DFT results

r²SCAN run on orthorhombic ZrCoCuS₄ [Imma] (remark: has imaginary modes; without LO-TO splitting) finished: top zone-centre optical mode = 405 cm-1
r2SCAN+rVV10 run on orthorhombic tin telluride [Pnma] (remark: without LO-TO splitting) finished: top zone-centre optical mode = 149 cm-1
r²SCAN run on tetragonal CdBaAsF [P4/nmm] (remark: without LO-TO splitting) finished: top zone-centre optical mode = 255 cm-1
r²SCAN run on LaSc3(BO3)4 [C2/c] (remark: without LO-TO splitting) finished: top zone-centre optical mode = 1355 cm-1